Simulation summary

r2SCAN with HSE06 band edges predicts that C on N's site in Sr5Ge2N6 (C2/c) (site 8f at 0.22 0.07 0.44, in equilibrium with the phases into which the crystal would decompose) has a formation energy with Fermi level at valence band top (charge +1) of 3.65 eV, a formation energy with Fermi level at valence band top (charge 0) of 3.88 eV and a formation energy with Fermi level at valence band top (charge -1) of 5.31 eV.

r2SCAN with HSE06 band edges gives Te(Mg) in magnesium orthotellurate (R3, rhombohedral) (site 3a at 0 0 0.21, in the growth that favours it most) (remark: further charges may be stable) a formation energy with Fermi level at valence band top (charge +2) of -3.20 eV, a formation energy with Fermi level at valence band top (charge +1) of 0.69 eV and a formation energy with Fermi level at valence band top (charge 0) of 4.38 eV.